Task: estimate the RPBE//rev-vdW-DF2 result for the RhF6* → RhF5* + F* elementary reaction on Si-terminated MnP-type RhSi ((011) facet, axes b < a < c) with an H precoverage of 12.6 per nm² (1.58 nm² cell).
Answer: ΔΔE_TS (covered − clean, each vs. gas phase) 1.15 eV

Q: What does rev-vdW-DF2 give for N2O* → N2* + O* on Ru(0001) with 3.1 nm⁻² of preadsorbed N,N'-dimethylacetamidinate (1.59 nm² cell, Me-amd: N,N'-dimethylacetamidinate) (remark: this method missed its lab check on clean surfaces' barriers; the saddle has no imaginary mode on a rigid slab; the saddle is mainly another motion than the bond's breaking; the clean surface's cell may differ in width)?
A: The ΔΔE_TS (covered − clean, each vs. gas phase) is 0.20 eV.

Q: What does RPBE//rev-vdW-DF2 give for AlCl3* → AlCl2* + Cl* on Al3Sc(111) (Al/Sc-terminated) with 2.5 nm⁻² of preadsorbed N,N'-dimethylacetamidinate (2.03 nm² cell, Me-amd: N,N'-dimethylacetamidinate) (remark: the saddle has no imaginary mode on a rigid slab; the layer rearranges into a higher form than its reference, and a lower one may exist; the clean surface's cell may differ in width; the top lies below the separated reactants or products)?
A: The ΔΔE_TS (covered − clean, each vs. gas phase) is 0.57 eV.

Task: estimate the rev-vdW-DF2 result for the reaction Ir(EtCp)(chd)* → Ir(cyclo[CH2CHCHCHCHCH])(EtCp)* + H* on Ir(111) precovered with 5.6 NH per nm² (1.61 nm² cell, chd: 1,3-cyclohexadiene) (remark: this method missed its lab check on clean surfaces' barriers; counts from the reactant's rearranged layer; the search may have missed a lower arrangement of the layer; it binds differently on the clean surface).
Answer: ΔΔE_TS (covered − clean, each vs. gas phase) 1.07 eV

Task: estimate the r²SCAN+rVV10//rev-vdW-DF2 result for the reaction Ta(CH3)3Cl2* → Ta(CH3)2Cl2* + CH3* on Si-terminated TaSi2(10-12) precovered with 6.5 CH3 per nm² (1.53 nm² cell) (remark: the same calculation in rev-vdW-DF2 missed its lab check on clean surfaces' barriers; the surface itself rearranges; the layer rearranges into a higher form than its reference, and a lower one may exist; it binds differently on the clean surface).
Answer: ΔΔE_TS (covered − clean, each vs. gas phase) 1.69 eV

Task: estimate the r²SCAN+rVV10//rev-vdW-DF2 result for the decomposition CH3OH* → CH3* + OH* at 2.3 (Cp) nm⁻² precoverage on Mo(110) (1.75 nm² cell) (remark: the same calculation in rev-vdW-DF2 missed its lab check on clean surfaces' barriers; the clean surface's cell may differ in width).
Answer: ΔΔE_TS (covered − clean, each vs. gas phase) -0.05 eV

Task: estimate the rev-vdW-DF2 result for the reaction Ru(Me-amd)2(CO)2* → Ru(Me-amd)(CO)2* + Me-amd* on Al-terminated RuAl(100) precovered with 13.6 H per nm² (1.61 nm² cell, Me-amd: N,N'-dimethylacetamidinate) (remark: this method missed its lab check on clean surfaces' barriers; the barrier may be far too high, as the path may not begin at the reactant's lowest pose; the clean surface was searched harder than the layer; DFT didn't follow the whole path; the clean surface's value is doubtful; it binds differently on the clean surface).
Answer: ΔΔE_TS (covered − clean, each vs. gas phase) -1.17 eV

Q: What does RPBE//rev-vdW-DF2 give for the reaction Ti(N(CH3)2)2Cl2* → Ti(N(CH3)2)2Cl* + Cl* on Al-terminated Al3Ti(110) precovered with 5.0 C2H5 per nm² (1.4 nm² cell) (remark: only an estimate, as no saddle converged; it binds differently on the clean surface)?
A: The ΔΔE_TS (covered − clean, each vs. gas phase) is 2.20 eV.

Task: estimate the r²SCAN+rVV10//rev-vdW-DF2 result for the reaction Ni(CH2CHCH2)2* → Ni(CH2CHCH2)* + CH2CHCH2* on Ni-terminated δ-Ni2Si(100) (axes b < a < c) precovered with 7.6 H per nm² (1.05 nm² cell) (remark: the same calculation in rev-vdW-DF2 missed its lab check on clean surfaces' barriers; it binds differently on the clean surface).
Answer: ΔΔE_TS (covered − clean, each vs. gas phase) 0.49 eV

Q: What does RPBE//rev-vdW-DF2 give for the conversion of surface-bound CH3OH to surface-bound CH3O and one H adatom on Rh(111) with acac preadsorbed at an areal density of 1.9 nm⁻² (1.57 nm² cell, acac: acetylacetonate) (remark: the barrier may be too high, as the path starts above the reactants' lowest state; the clean surface's cell may differ in width)?
A: The ΔΔE_TS (covered − clean, each vs. gas phase) is 0.31 eV.

Q: What does r²SCAN+rVV10//rev-vdW-DF2 give for the decomposition of IrCl(CO)3* to IrCl(CO)2* + CO* on CH3CH(CH2)CH3-covered Al/Ir-terminated IrAl(110) at 2.0 CH3CH(CH2)CH3/nm² (1.02 nm² cell) (remark: the same calculation in rev-vdW-DF2 missed its lab check on clean surfaces' barriers; the clean surface's value is doubtful; further bonds break past the saddle)?
A: The ΔΔE_TS (covered − clean, each vs. gas phase) is -0.18 eV.

Q: What does r²SCAN+rVV10//rev-vdW-DF2 give for SiH4* → SiH3* + H* on Ni/Si-terminated NiSi(111) with 1.9 (EtCp) per nm² already adsorbed (1.54 nm² cell) (remark: the same calculation in rev-vdW-DF2 missed its lab check on clean surfaces' barriers; the saddle has no imaginary mode on a rigid slab; the clean surface's cell may differ in width; the clean surface's value is doubtful; it binds differently on the clean surface)?
A: The ΔΔE_TS (covered − clean, each vs. gas phase) is -0.06 eV.

Task: estimate the r²SCAN+rVV10//rev-vdW-DF2 result for the reaction SiHCl3* → SiCl3* + H* on Co/Si-terminated CoSi(100) precovered with 3.4 CH2CHCH2 per nm² (1.17 nm² cell) (remark: the same calculation in rev-vdW-DF2 missed its lab check on clean surfaces' barriers; the layer rearranges into a higher form than its reference, and a lower one may exist; the slab's lower magnetic state isn't used; the clean surface's value is doubtful).
Answer: ΔΔE_TS (covered − clean, each vs. gas phase) 0.35 eV

Q: What does RPBE//rev-vdW-DF2 give for the reaction Ni(dmap)2* → Ni(CH3N(CH3)CH2C(CH3)O)(dmap)* + H* on Al/Ni-terminated NiAl(110) precovered with 1.8 dmap per nm² (1.64 nm² cell, dmap: 1-dimethylamino-2-propoxide) (remark: the barrier may be too high, as the path starts above the reactants' lowest state; the layer rearranges into a higher form than its reference, and a lower one may exist; the search may have missed a lower arrangement of the layer; it binds differently on the clean surface)?
A: The ΔΔE_TS (covered − clean, each vs. gas phase) is 1.40 eV.

Task: estimate the rev-vdW-DF2 result for SiHCl3* ⟶ SiHCl2* + Cl* on a 15.8 nm⁻² Si-precovered, Si-terminated PtSi(011) surface (b < a < c) (1.58 nm² cell) (remark: this method missed its lab check on clean surfaces' barriers; the search may have missed a lower arrangement of the layer; the saddle is mainly another motion than the bond's breaking; the clean surface's value is doubtful; it binds differently on the clean surface).
Answer: ΔΔE_TS (covered − clean, each vs. gas phase) -0.06 eV

Task: estimate the rev-vdW-DF2 result for F loss from TaF5* to give TaF4* and F* on the Al-terminated (110) facet of Al3Ta already carrying 17.2 H adatoms per nm² (1.4 nm² cell) (remark: this method missed its lab check on clean surfaces' barriers; the surface itself rearranges; the search may have missed a lower arrangement of the layer; may include a further rebuilding of the surface; it binds differently on the clean surface).
Answer: ΔΔE_TS (covered − clean, each vs. gas phase) 1.39 eV